{"compound": "alpha-Al2O3", "space_group": "R-3c", "system": "Si on Al's site next to Si on Al's site, charge +1, spin 1/2, about C1 symmetry, nucleus: O with 1 Si at 1.70 Å and 2 Al at 1.85 to 1.96 Å, 2.45 Å from the atom with the most spin", "method": "DFT-HSE06", "remark": "this charge is never the stable one", "principal component of A(¹⁷O) with the smallest absolute value [MHz]": -102, "intermediate-magnitude principal value of the ¹⁷O hyperfine tensor [MHz]": -102, "largest-magnitude principal value of the ¹⁷O hyperfine tensor [MHz]": -132, "core correction A1c to the ¹⁷O Fermi-contact hyperfine coupling [MHz]": 6.13}
{"compound": "bare monoclinic HfO2(001)", "system": "ordered monolayer of the carboxylic acid C7H5F9O2 (R-COOH → RCOO* + H*, R = 1H,1H,2H,2H-perfluorohexyl, H* on a surface anion), 2.53 molecules per nm², 2 per cell", "method": "BEEF-vdW on rev-vdW-DF2 geometries", "remark": "not checked against measurements; the surface may rebuild to a lower form; includes a rearrangement of the surface", "ΔE_rxn per molecule (vs uncoated surface + gas, negative if favourable) [eV]": -2.61}